Simulation summary

conversion of HF + B(NH₂)₂(NHB(NH₂)₂) to BF(NH₂)₂ + B(NH₂)₃ in water, 1 mol dm⁻³ in pure water, undissociated forms, no explicit solvent by r2SCAN-D4/SMD//B3LYP-D4 (remark: checked against only a few measurements; the continuum hydrates HF too weakly) -> reaction Gibbs energy Δ_rG at 25 °C -73.5 kJ/mol
reaction of H₂O with TiF₃(NH₂) in water to give NH₃ and TiF₃(OH), 1 mol dm⁻³ in pure water, undissociated forms, no explicit solvent by r2SCAN-D4/SMD//B3LYP-D4 (remark: checked against only a few measurements) -> reaction Gibbs energy Δ_rG at 25 °C -56.4 kJ/mol
reaction of H₂O₂ with SiF(OH)₃ in water to give H₂O and SiF(OH)₂(OOH), 1 mol dm⁻³ in pure water, undissociated forms, no explicit solvent by PBE0-D3(BJ)/SMD//B3LYP-D4 (remark: checked against only a few measurements) -> reaction Gibbs energy Δ_rG at 25 °C 31.6 kJ/mol
HF + Al(OH)₂(NHAlCl₂(H₂O))(H₂O) = Al(OH)₂(NH₂)(H₂O) + AlFCl₂(H₂O) (aqueous, left to right), 1 mol dm⁻³ in pure water, undissociated forms, no explicit solvent by ωB97M-V/C-PCM//B3LYP-D4 (remark: checked against only a few measurements) -> reaction Gibbs energy Δ_rG at 25 °C -68.4 kJ/mol
reaction of HF with Si(OH)₃(CF₃) in water to give CHF₃ and SiF(OH)₃, 1 mol dm⁻³ in pure water, undissociated forms, no explicit solvent by DLPNO-CCSD(T)/CBS//B3LYP-D4 plus ωB97M-V/SMD solvation (remark: checked against only a few measurements; the continuum hydrates HF too weakly) -> reaction Gibbs energy Δ_rG at 25 °C -173.7 kJ/mol
aqueous reaction H2O + C6H8O3Si (SMILES O[Si](O)(O)c1ccccc1) → Si(OH)4 + C6H6 (SMILES c1ccccc1), 1 mol dm⁻³ in pure water, undissociated forms, no explicit solvent by DLPNO-CCSD(T)/CBS//B3LYP-D4 plus ωB97M-V/SMD solvation (remark: checked against only a few measurements) -> reaction Gibbs energy Δ_rG at 25 °C -109.7 kJ/mol
reaction H₂O₂ + Si(OH)₃(Si(GeH₃)(SiH₃)₂) → H₂O + Si(OH)₃(OSi(GeH₃)(SiH₃)₂) in water, 1 mol dm⁻³ in pure water, undissociated forms, no explicit solvent by LC-ωPBE-D3(BJ)/SMD//B3LYP-D4 (remark: checked against only a few measurements) -> reaction Gibbs energy Δ_rG at 25 °C -501.3 kJ/mol
reaction of H₂O with ZrF₃(NH₂) in water to give NH₃ and ZrF₃(OH), 1 mol dm⁻³ in pure water, undissociated forms, no explicit solvent by DLPNO-CCSD(T)/CBS//B3LYP-D4 plus ωB97M-V/SMD solvation (remark: checked against only a few measurements) -> reaction Gibbs energy Δ_rG at 25 °C -72.3 kJ/mol
the aqueous reaction SiF3(SbH2) + H2O → SiF3(OH) + SbH3, undissociated molecules at 1 mol/L in pure water, no explicit solvent by ωB97M-V/C-PCM//B3LYP-D4 (remark: checked against only a few measurements) -> reaction Gibbs energy Δ_rG at 25 °C -95.0 kJ/mol
the aqueous reaction NH2OH + H16Si10 (SMILES [SiH2]1[SiH]2[SiH2][SiH]3[SiH2][SiH]1[SiH2][SiH]([SiH2]2)[SiH2]3) → H17NOSi10 (SMILES NO[Si]12[SiH2][SiH]3[SiH2][SiH]([SiH2][SiH]([SiH2]3)[SiH2]1)[SiH2]2) + H2, undissociated molecules at 1 mol/L in pure water, no explicit solvent by LC-ωPBE-D3(BJ)/SMD//B3LYP-D4 (remark: checked against only a few measurements) -> reaction Gibbs energy Δ_rG at 25 °C -24.5 kJ/mol
reaction of H₂O₂ with SiCl(OH)₂(NHSiH₃) in water to give SiH₃(NH₂) and SiCl(OH)₂(OOH), 1 mol dm⁻³ in pure water, undissociated forms, no explicit solvent by PBE0-D3(BJ)/SMD//B3LYP-D4 (remark: checked against only a few measurements) -> reaction Gibbs energy Δ_rG at 25 °C -1.2 kJ/mol
reaction of SiF₃(AsH₂) with H₂O in water to give SiF₃(OH) and AsH₃, 1 mol dm⁻³ in pure water, undissociated forms, no explicit solvent by DLPNO-CCSD(T)/CBS//B3LYP-D4 plus ωB97M-V/SMD solvation (remark: checked against only a few measurements) -> reaction Gibbs energy Δ_rG at 25 °C -82.5 kJ/mol
conversion of H₂O₂ + Ta(O)(OH)₂(NHTa(O)(OH)₂) to Ta(O)(OH)₂(NH₂) + Ta(O)(OH)₂(OOH) in water, 1 mol dm⁻³ in pure water, undissociated forms, no explicit solvent by PBE0-D3(BJ)/SMD//B3LYP-D4 (remark: checked against only a few measurements) -> reaction Gibbs energy Δ_rG at 25 °C -27.4 kJ/mol
reaction of HF with Sn(OH)₃(OSiF₃) in water to give SiF₄ and Sn(OH)₄, 1 mol dm⁻³ in pure water, undissociated forms, no explicit solvent by ωB97M-V/C-PCM//B3LYP-D4 (remark: checked against only a few measurements) -> reaction Gibbs energy Δ_rG at 25 °C -9.4 kJ/mol
aqueous reaction C2H8O2Si2 (SMILES C[Si]1(C)O[SiH2]O1) + H2O → Si(OH)(CH3)2(OSiH2OH), 1 mol dm⁻³ in pure water, undissociated forms, no explicit solvent by ωB97M-V/C-PCM//B3LYP-D4 (remark: checked against only a few measurements) -> reaction Gibbs energy Δ_rG at 25 °C -83.6 kJ/mol
reaction of Cl₂ with Si(OH)₂(SiH₃)₂ in water to give SiCl(OH)₂(SiH₃) and SiH₃Cl, 1 mol dm⁻³ in pure water, undissociated forms, no explicit solvent by ωB97M-V/SMD//B3LYP-D4 (remark: checked against only a few measurements) -> reaction Gibbs energy Δ_rG at 25 °C -395.7 kJ/mol, ΔE_rxn (electronic) -395.8 kJ/mol
conversion of H₂O + Sn(OH)(CH₃)₂(OSn(OH)₂(CH₃)) to Sn(OH)₂(CH₃)₂ + Sn(OH)₃(CH₃) in water, 1 mol dm⁻³ in pure water, undissociated forms, no explicit solvent by ωB97M-V/SMD//B3LYP-D4 (remark: checked against only a few measurements) -> reaction Gibbs energy Δ_rG at 25 °C -6.6 kJ/mol, ΔE_rxn (electronic) 23.7 kJ/mol
the aqueous reaction S(O)2(OH)(OOH) + SiH3(GeH3) → H2SO4 + SiH2(OH)(GeH3), undissociated molecules at 1 mol/L in pure water, no explicit solvent by r2SCAN-D4/SMD//B3LYP-D4 (remark: checked against only a few measurements) -> reaction Gibbs energy Δ_rG at 25 °C -417.7 kJ/mol
aqueous reaction H2O + Sn(OH)(OSnOH) → Sn(OH)2 + Sn(OH)2, 1 mol dm⁻³ in pure water, undissociated forms, no explicit solvent by PBE0-D3(BJ)/SMD//B3LYP-D4 (remark: checked against only a few measurements) -> reaction Gibbs energy Δ_rG at 25 °C -6.0 kJ/mol
the aqueous reaction Si(OH)3(OP(O)(OH)2) + H2O2 → H3PO4 + Si(OH)3(OOH), undissociated molecules at 1 mol/L in pure water, no explicit solvent by ωB97M-V/C-PCM//B3LYP-D4 (remark: checked against only a few measurements) -> reaction Gibbs energy Δ_rG at 25 °C 17.2 kJ/mol
the aqueous reaction H3PO4 + Ge(OH)3(NHGeF3) → P(O)(OH)2(OGeF3) + Ge(OH)3(NH2), undissociated molecules at 1 mol/L in pure water, no explicit solvent by ωB97M-V/C-PCM//B3LYP-D4 (remark: checked against only a few measurements) -> reaction Gibbs energy Δ_rG at 25 °C 20.8 kJ/mol
the aqueous reaction SiF3(SiH(SiH3)2) + H2O → SiF3(OH) + SiH2(SiH3)2, undissociated molecules at 1 mol/L in pure water, no explicit solvent by r2SCAN-D4/SMD//B3LYP-D4 (remark: checked against only a few measurements) -> reaction Gibbs energy Δ_rG at 25 °C -109.8 kJ/mol
reaction of NH₂OH with SiH(OH)₂(SiH₃) in water to give Si(OH)₂(ONH₂)(SiH₃) and H₂, 1 mol dm⁻³ in pure water, undissociated forms, no explicit solvent by LC-ωPBE-D3(BJ)/SMD//B3LYP-D4 (remark: checked against only a few measurements) -> reaction Gibbs energy Δ_rG at 25 °C -73.9 kJ/mol
the aqueous reaction HF + SiF3(NHSiF3) → SiF4 + SiF3(NH2), undissociated molecules at 1 mol/L in pure water, no explicit solvent by PBE0-D3(BJ)/SMD//B3LYP-D4 (remark: checked against only a few measurements; the continuum hydrates HF too weakly) -> reaction Gibbs energy Δ_rG at 25 °C -61.0 kJ/mol